compound  space group  system  theory  remark  result
cubic Ti3Sb  -  phosphorus incorporated on the antimony sublattice (P_Sb), P doping level: 25%  optB86b-vdW  -  density of states N(E) averaged over approximately E_F ± 0.4 eV 1.272 states/eV per atom
ordered MnS0.5Te0.5  R3m, No. 160  -  PET-OMat-S (machine-learned potential)  without LO-TO splitting  top zone-centre optical mode 270 cm⁻¹
PbCdSeTe  R3m  -  PET-OMAD-S (machine-learned potential)  -  atomic volume 27.5 Å3/atom
Y2AsPO8  I-4m2, No. 119  -  LDA  -  max. Γ phonon freq. (computed cell) 1038 cm⁻¹; ΔH_mix relative to YAsO4 (I41/amd) and YPO4 (I41/amd) 6.776 meV atom⁻¹
BiSbS3  Cm, No. 8  freestanding sheet, 2-layer slab  PBE+D3(BJ)  -  energy of cleavage 0.36 J m⁻²
W2CrMoO12  Cm  -  r2SCAN+rVV10  doubtful  harmonic mean of the directional hole effective masses 1.622 m_0; ΔH_mix relative to WMoO6 (Pm) and WCrO6 (Pm) 2.670 meV atom⁻¹
Sc2PtLi  Fm-3m, No. 225  -  PBE  -  atomic volume 18.0 Å3/atom
TaWMo2P4  Pmm2, No. 25  arsenic incorporated on the phosphorus sublattice (As_P) (next to 2 Mo and 4 W), 6.25% As-doped, at a (001) biaxial strain of -0.8% (ordered structure's axes)  PBE  -  density of states N(E) averaged over approximately E_F ± 0.4 eV 0.381 states/eV per atom